{"compound": "orthorhombic praseodymium scandate", "method": "r2SCAN meta-GGA", "modulus of rigidity [GPa]": 88, "modulus of elasticity [GPa]": 225}
{"compound": "tetragonal C1 Cr2 Si2 Th1", "space_group": "P4/mmm, no. 123", "method": "DFT-LDA", "modulus of rigidity [GPa]": 138, "modulus of elasticity [GPa]": 340}
{"compound": "hexagonal Hf1 Se1(0001) slab", "space_group": "P-6m2, no. 187", "method": "r2SCAN+rVV10", "E_vac − EF [eV]": 4.95}
{"compound": "orthorhombic Ga2 Mg2 O5", "space_group": "Pbcm, no. 57", "method": "r2SCAN meta-GGA", "ΔEf [eV/atom]": -2.36}
{"compound": "monoclinic Ag2 Ga2 S3 Se1", "space_group": "C2, no. 5", "method": "an optimally tuned hybrid with spin-orbit coupling", "calculated band gap [eV]": 2.34}
{"compound": "hexagonal Cd1 N1 Sc2(10-10) slab", "space_group": "P6_3/mmc, no. 194", "method": "r2SCAN meta-GGA", "γ_surf [J/m²]": 1.18}
{"compound": "monoclinic Gd3 O3 Sb1", "space_group": "C2/m, no. 12", "method": "r2SCAN meta-GGA", "modulus of rigidity [GPa]": 45, "modulus of elasticity [GPa]": 118}
{"compound": "LiIn7Nb8F48", "space_group": "R-3", "method": "r2SCAN meta-GGA", "magnetic moment per atom [Bohr magnetons per atom]": 0.00}
{"compound": "tetragonal B1 Ga1 Na2 O4", "space_group": "I-4, no. 82", "method": "r2SCAN meta-GGA", "bulk elastic modulus [GPa]": 108}
{"compound": "Ba2NbO4", "space_group": "I4/mmm", "method": "r2SCAN meta-GGA", "max. atomic moment [μB]": 0.25, "μ0M [T]": 0.00, "abs(P(EF)) [%]": 0.00, "energy by which FM order is favored over the best competing order [meV per magnetic atom]": -10}
{"compound": "Mg8MnSc15O32", "space_group": "C2/m", "method": "PBE0", "calculated band gap [eV]": 3.87}
{"compound": "LiTl3Mo2O8", "space_group": "P63mc", "system": "(10-10) surface", "method": "r2SCAN meta-GGA", "ionization potential [eV]": 6.14}
{"compound": "orthorhombic Cd1 Cu2 Se4 Si1", "space_group": "Pmn2_1, no. 31", "method": "HSE06 hybrid DFT", "ΔEf [eV/atom]": -0.53}
{"compound": "orthorhombic As4 Ni6 P2 Sr3(011) slab", "space_group": "Immm, no. 71", "method": "r2SCAN meta-GGA", "remark": "on (011), N next to Sr, H to P", "NH3 dissociated-state energy with the fragments next to each other (r2SCAN meta-GGA) [eV]": 0.17}
{"compound": "cubic Cd1 Eu3 O1(110) slab", "space_group": "Pm-3m, no. 221", "method": "r2SCAN meta-GGA", "E_vac − EF [eV]": 2.48}
{"compound": "rhombohedral B36 Sc8 Ti9 Zr1", "space_group": "R-3m, no. 166", "method": "r2SCAN meta-GGA", "magnetic moment per atom [Bohr magnetons per atom]": 0.00}
{"compound": "cubic In1 Ni2 Th1", "space_group": "Fm-3m, no. 225", "method": "r2SCAN meta-GGA", "magnetic moment per atom [Bohr magnetons per atom]": 0.00}
{"compound": "tetragonal Sb1 Te3", "space_group": "P4/mmm, no. 123", "method": "r2SCAN+rVV10", "average volume per atom [Å³ per atom]": 31.3}
{"compound": "monoclinic Cd2 Hg1 Se3", "space_group": "Cc, no. 9", "method": "the study of doping limits (r2SCAN+rVV10, against HSE06's band edges)", "n-type pinning energy below the CBM [eV]": -0.62, "p-type Fermi level limit above Ev [eV]": -0.06, "max(n-type doping limit below CBM, p-type doping limit above VBM) [eV]": -0.06}
{"compound": "cubic As1 Br3 Pr3", "space_group": "I4_132, no. 214", "method": "r2SCAN+rVV10", "modulus of rigidity [GPa]": 18, "modulus of elasticity [GPa]": 48}
{"compound": "ScRhGe", "space_group": "Pnma", "method": "r2SCAN+rVV10", "theoretical density [g/cm^3]": 7.40, "ΔE vs. competing phases [meV/atom]": -60, "cohesive energy per atom [eV/atom]": 5.75, "electronic density of states at the Fermi level N(EF) [per eV per atom]": 0.33}
{"compound": "perovskite NdCu3Mn4O12", "space_group": "Im-3", "method": "r2SCAN meta-GGA", "average volume per atom [Å³ per atom]": 9.6}
{"compound": "cubic Fe3 Ge1(110) slab", "space_group": "Pm-3m, no. 221", "method": "r2SCAN meta-GGA", "E_vac − EF [eV]": 4.03}
{"compound": "ScHf5N4", "space_group": "C2/m", "method": "DFT-LDA", "modulus of rigidity [GPa]": 114, "modulus of elasticity [GPa]": 291}
{"compound": "tetragonal Ga1 In3 P4", "space_group": "I-42m, no. 121", "method": "r2SCAN meta-GGA", "theoretical density [g/cm^3]": 4.60, "ΔE vs. competing phases [meV/atom]": 11, "cohesive energy per atom [eV/atom]": 3.35}
{"compound": "cubic strontium manganite", "method": "r2SCAN meta-GGA", "modulus of rigidity [GPa]": 127, "modulus of elasticity [GPa]": 313}
{"compound": "orthorhombic Be1 Cs1 Gd1 Te3", "space_group": "Cmcm, no. 63", "method": "r2SCAN meta-GGA", "magnetic moment per atom [Bohr magnetons per atom]": 0.00}
{"compound": "Y3Co4", "space_group": "Immm", "method": "r2SCAN meta-GGA", "theoretical density [g/cm^3]": 6.16, "ΔE vs. competing phases [meV/atom]": 22, "cohesive energy per atom [eV/atom]": 4.57, "electronic density of states at the Fermi level N(EF) [per eV per atom]": 0.23}
{"compound": "V2Te2O9", "space_group": "Fdd2", "system": "(111) surface", "method": "r2SCAN meta-GGA", "remark": "may be polar", "γ_surf [J/m²]": 0.57}
{"compound": "monoclinic Cd1 O10 P2 V2", "space_group": "P2_1/c, no. 14", "method": "r2SCAN+U", "remark": "the magnetic order is undecided", "magnetic moment per atom [Bohr magnetons per atom]": 0.13}
{"compound": "T2-MgAl2C2", "space_group": "P-3m1", "method": "derived from a search for surface states (r2SCAN)", "surface-to-bulk band gap ratio (semilocal DFT) [%]": 98}
{"compound": "tetragonal Al1 Bi2 Ga1", "space_group": "I-42d, no. 122", "method": "r2SCAN+rVV10", "remark": "69% if the elements aren't told apart", "percentage of total facet area from the dominant form in the equilibrium morphology [%]": 54}